[optB86b-vdW] BeCdSSe (space group P3m1), -0.75% biaxial strain in the (0001) plane: hole conductivity effective mass (directional harmonic mean) = 0.342 m₀, energy relative to the unstrained structure = 0.916 meV atom⁻¹, average in-plane stress (tensile positive) = -0.788 GPa
[DFT-LDA] cubic CdTe, +1.5% isotropic strain within the (001) plane: hole conductivity effective mass (directional harmonic mean) = 0.119 m₀, energy relative to the unstrained structure = 1.868 meV atom⁻¹, average in-plane stress (tensile positive) = 0.647 GPa [experimental value: unstrained CdTe (zincblende, F-43m): hole mass 0.66 m_e]
[GGA-PBEsol] CdZn2S2Te (space group P3m1, trigonal) (remark: doubtful: the gap is so narrow that the bands may be inverted): hole conductivity effective mass (directional harmonic mean) = 0.183 m₀
[LAK] ScYGaN3 (space group P3m1, trigonal): hole conductivity effective mass (directional harmonic mean) = 0.753 m₀
[GGA-PBEsol] ZnO (space group F-43m, cubic), +2.4% axial strain along [110] at fixed cross-section: hole conductivity effective mass (directional harmonic mean) = 0.328 m₀, energy relative to the unstrained structure = 3.480 meV atom⁻¹, uniaxial stress (+ tensile, − compressive) = 5.135 GPa [experimental value: unstrained ZnO (wurtzite, P63mc): hole mass 0.6 m_e (298 K)]
[GGA-PBEsol] ZrCoP (space group F-43m, cubic): hole conductivity effective mass (directional harmonic mean) = 1.217 m₀, VRH shear modulus G = 89.28 GPa, Young's modulus (Voigt–Reuss–Hill average) = 230.5 GPa, C11 = 319.8 GPa, C12 = 115.4 GPa
[GGA-PBEsol] In2AlN3 (space group P-3m1, trigonal), -2.4% [0001] uniaxial strain: hole conductivity effective mass (directional harmonic mean) = 0.699 m₀, VRH shear modulus G = 122.3 GPa, Young's modulus (Voigt–Reuss–Hill average) = 308.4 GPa, C11 = 371.8 GPa, C12 = 141.1 GPa
[DFT-LDA] SnSi3O8 (space group Immm): hole conductivity effective mass (directional harmonic mean) = 1.302 m₀
[WC] zinc-blende ZnSe (space group F-43m): hole conductivity effective mass (directional harmonic mean) = 0.214 m₀ [experimental value: hole mass 0.6 m_e (zincblende, 300 K)]
[GGA-PBEsol] B1 BaS: hole conductivity effective mass (directional harmonic mean) = 0.547 m₀, VRH shear modulus G = 26.08 GPa, Young's modulus (Voigt–Reuss–Hill average) = 65.94 GPa, C11 = 104.8 GPa, C12 = 17.61 GPa
[GGA-PBEsol] HfSiC2 (space group R3m, rhombohedral), +1.2% isotropic strain within the (0001) plane (remark: doubtful): hole conductivity effective mass (directional harmonic mean) = 1.110 m₀
[GGA-PBE] diamond (C), +2% isotropic strain within the (001) plane: hole conductivity effective mass (directional harmonic mean) = 0.335 m₀, energy relative to the unstrained structure = 15.71 meV atom⁻¹, average in-plane stress (tensile positive) = 21.22 GPa [experimental value: C (diamond, Fd-3m): hole mass 1.1 m_e (single crystal, 1e+16 carriers per cm³, 300 K, type IIb, p-type, optical)]
[GGA-PBEsol] MgCdZnTe3 (space group P3m1): hole conductivity effective mass (directional harmonic mean) = 0.230 m₀, VRH shear modulus G = 15.14 GPa, Young's modulus (Voigt–Reuss–Hill average) = 40.52 GPa, C11 = 65.29 GPa, C12 = 30.90 GPa
[GGA-PBEsol] scheelite-type CaMoO4 (space group I41/a) (remark: doubtful): hole conductivity effective mass (directional harmonic mean) = 2.087 m₀
[PW91] O3-NaScO2, +2% isotropic strain within the (0001) plane (remark: doubtful): hole conductivity effective mass (directional harmonic mean) = 2.256 m₀
[PW91] MgZnSe2 (space group P3m1, trigonal): hole conductivity effective mass (directional harmonic mean) = 0.348 m₀